DFT results

When PbInHfF7 (Cm) is calculated with DFT-HSE06, the net spin moment is 0.00 μB per atom.